monoclinic In6Ga2P6AsSb (space group #8); PBE+D3 (remark: doubtful: it includes the strain energy of another functional's geometry); enthalpy of formation -0.3 eV atom⁻¹
tetragonal TiHfCN (space group #123); PBE; enthalpy of formation -1.4 eV atom⁻¹
rhombohedral In2AlGaO6 (space group #146); MACE-MPA-0+D3(BJ) (machine-learned potential); enthalpy of formation -2.1 eV atom⁻¹
TiGeO4 (space group Cmmm); RPBE (remark: doubtful: it includes the strain energy of another functional's geometry); enthalpy of formation -2.1 eV atom⁻¹
monoclinic BiSb3Se3Te3 (space group #8), isolated sheet, 1L; PET-MAD-S 1.6+D3(BJ) (machine-learned potential); enthalpy of formation -0.2 eV atom⁻¹
tetragonal LaSbTe (space group #129); LDA (remark: doubtful: it includes the strain energy of another functional's geometry); enthalpy of formation -1.3 eV atom⁻¹
hexagonal zirconium nitride (space group #194); r2SCAN (remark: doubtful: it includes the strain energy of another functional's geometry); enthalpy of formation -1.6 eV atom⁻¹; vs experiment: ZrN (cubic, Fm-3m): formation enthalpy = -368.2 kJ/mol (298 K)
MnCo3 (space group Pm-3m); PBEsol (remark: doubtful); enthalpy of formation 0.1 eV atom⁻¹
monoclinic Sn4S5Te3 (space group #8); PBE (remark: doubtful: it includes the strain energy of another functional's geometry); enthalpy of formation -0.2 eV atom⁻¹
orthorhombic AlIn2GaTe3Se (space group #71); optB86b-vdW (remark: doubtful: it includes the strain energy of another functional's geometry); enthalpy of formation -0.3 eV atom⁻¹
Sn3GeTe4Se4, isolated sheet; r2SCAN (remark: doubtful: it includes the strain energy of another functional's geometry); enthalpy of formation -0.1 eV atom⁻¹
orthorhombic ZrTi2NbB8 (space group #65); r2SCAN; enthalpy of formation -1.0 eV atom⁻¹